Calculated properties

Within r2SCAN+rVV10 with HSE06 band edges, the VTe2–InSe monolayer interface (remark: this method failed a lab check: a barrier's change between two contacts, against spectra) is found to have an electron barrier of 0.781 eV and a hole barrier of 1.63 eV.

Within r2SCAN with HSE06 band edges, a PdCoO2/InAs(001) Schottky contact (remark: this method failed a lab check: a barrier's change between two contacts on one III–V crystal; this method failed a lab check: a barrier's change between two nitrides or other such compounds on Si or Ge) is found to have an electron barrier of -0.654 eV and a hole barrier of 0.903 eV.

P-6m2 GaSe(0001) on C2221 Y3TaO7(110) was studied in r2SCAN+rVV10, where its work of separation equals 0.441 J/m², its shortest distance across equals 3.12 Å and its interface dipole equals -0.196 eV.

Within r2SCAN+rVV10, a CuCl(110) (F-43m)/YScO3(100) (Pnma) junction is found to have a work of separation of 1.06 J/m², a shortest distance across of 1.84 Å and an interface dipole of 1.07 eV.

KCl(100) (Fm-3m) deposited on NaLuS2(10-14) (R-3m) was studied in r2SCAN+rVV10 with HSE06 band edges, where its valence offset (film less substrate) equals -2.09 eV and its conduction offset (film less substrate) equals 1.26 eV.

the Al(100)–WSe2 monolayer interface was studied in r2SCAN+rVV10, where its unrelaxed work of separation equals 0.376 J/m², its spacing equals 3.35 Å, its work function of the contact equals 4.37 eV and its change of vacuum level on adding the sheet equals -0.0293 eV.

SrSe(100) (Fm-3m) deposited on SrCaSn(001) (Pnma), coincidence cell 2 was studied in r2SCAN+rVV10 with HSE06 band edges, where its valence offset (film less substrate) equals -2.51 eV and its conduction offset (film less substrate) equals -0.186 eV.

Mg3Al2SnTe8 in P-4 was studied in r2SCAN+rVV10, where its bulk modulus equals 31 GPa.

Within r2SCAN, Ta5CoSi2 in I4/mcm is found to have a magnetic moment of 0.00 μB/atom.

monolayer SnSe on Td-WTe2 was studied in r2SCAN+rVV10, where its unrelaxed work of separation equals 0.365 J/m², its spacing equals 3.13 Å, its work function of the contact equals 4.71 eV and its change of vacuum level on adding the sheet equals -0.0628 eV.

Within r2SCAN+rVV10, F-43m CuBr(110) on C2 BaTi2O5(10-1) is found to have a work of separation of 0.675 J/m², a shortest distance across of 1.92 Å and an interface dipole of 0.258 eV.

a LiCl(100) (Fm-3m)/Si2N2O(110) (Cmc21) junction was studied in r2SCAN+rVV10, where its work of separation equals 1.12 J/m², its shortest distance across equals 1.96 Å and its interface dipole equals -0.841 eV.

Within r2SCAN+rVV10, P63/mmc Hf(0001) on Pm-3m YMg(110), fit 2 is found to have a work of separation of 2.75 J/m², a shortest distance across of 2.97 Å and a contact potential of 0.933 eV.

MgBe2N2 in P-3m1 (partner: Ag(111)) was studied in r2SCAN+rVV10, where its work of adhesion to Ag(111) by r2SCAN+rVV10 equals 1.09 J/m², its wetting ratio with Ag(111) by r2SCAN+rVV10 equals 0.46 and its energy of the interface with Ag(111) by r2SCAN+rVV10 equals 1.75 J/m².

Within a dielectric-dependent hybrid+SOC, YSc0.25Lu0.75O3/LaAl0.5Sc0.5O3 on LaAl0.5Sc0.5O3(001) (remark: this method failed a lab check: barrier for electrons) is found to have an electron barrier from the first layer into the second of -0.533 eV.

Within r2SCAN with HSE06 band edges, a Ti/Cd2SeTe(001) Schottky contact (remark: this method failed a lab check: a barrier's change between two contacts on one III–V crystal; this method failed a lab check: a barrier's change between two nitrides or other such compounds on Si or Ge) is found to have an electron barrier of -0.0854 eV and a hole barrier of 1.18 eV.

Fd-3m ScNi2(100) on R-3m CdCl2(0001) was studied in r2SCAN+rVV10 (remark: this method failed a lab check: work of separation), where its work of separation equals 0.623 J/m².

TaSi2(10-11) (P6422) on AlN(10-10) (P63mc) was studied in r2SCAN+rVV10 with HSE06 band edges (remark: this method failed a lab check: a barrier's change between two metals on one substrate), where its electron barrier equals 2.73 eV and its hole barrier equals 2.92 eV.

an AuGa2/BP(110) Schottky contact was studied in r2SCAN with HSE06 band edges (remark: this method failed a lab check: a barrier's change between two contacts on one III–V crystal; this method failed a lab check: a barrier's change between two nitrides or other such compounds on Si or Ge), where its electron barrier equals 1.49 eV and its hole barrier equals 0.459 eV.

the Cd0.5Zn0.5Se/Zn0.375Cd0.4375Mg0.1875Se heterojunction on a (001) InP substrate was studied in HSE06+SOC, where its electron barrier from the first layer into the second equals 0.122 eV, its hole barrier from the first layer into the second equals 0.137 eV, its calculated first layer's gap equals 1.75 eV and its calculated second layer's gap equals 2.01 eV.

Within r2SCAN+rVV10 with HSE06 band edges, Fm-3m SnF3(100) on Pm-3m SrTiO3(100) is found to have a valence offset (film less substrate) of 0.884 eV and a conduction offset (film less substrate) of 1.52 eV.

Within r2SCAN+rVV10 with HSE06 band edges, the Cr(110)–zircon-structured HfSiO4(100) interface is found to have an electron barrier of 2.41 eV.

Within r2SCAN, NaCuS in P63/mmc is found to have a bulk modulus of 52 GPa.

NdOCl(001) (P4/nmm) deposited on BaO2(110) (I4/mmm) was studied in r2SCAN+rVV10 with HSE06 band edges (remark: 4f levels left out), where its valence offset (film less substrate) equals -3.19 eV and its conduction offset (film less substrate) equals -1.11 eV.